crystal	system	method	remark	initial-state ΔBE(O 1s) vs. the O mean in the defect-free film [eV]	initial-state O 1s core-level binding energy shift relative to the same atom in the defect-free structure [eV]
non-crystalline InGaZnO4 formed by cooling at 3 kelvin per picosecond	O atom (neighbours Ga at 1.80 Å (which has 4 O), Zn at 1.94 Å (4 O), Zn at 1.99 Å (5 O); 3.3 Å from the defect) at an O vacancy (charge 0; the missing O was bonded to 2 In, 1 Ga and 1 Zn; nearest metals Ga at 1.5 Å, Zn at 1.8 Å, In at 2.0 Å, In at 2.5 Å and Zn at 3.3 Å)	DFT-r2SCAN	not checked against measurements; a learned potential made the glass; with the core hole its sign may differ	-0.33	-0.31